Calculated properties

Q: What does GAM give for the (100) surface of PrPd2Si2 [I4/mmm] (4.1 Å film) (remark: not the ground state; doubtful: it includes the strain energy of another functional's geometry)?
A: The surface energy is 1.19 J/m2.

Task: estimate the r²SCAN result for In2Hf6S(111) [Fm-3m] (slab thickness = 10.5 Å).
Answer: surface energy 2.02 J/m2

Q: What does GGA-PBEsol give for GdSr2O4(010) [Pbam] (slab thickness = 10.0 Å)?
A: The surface energy is 0.96 J/m2.

Task: estimate the LDA result for Ir5Fe(010) [Cm] (slab thickness = 8.1 Å) (remark: doubtful: it includes the strain energy of another functional's geometry).
Answer: surface energy 3.90 J/m2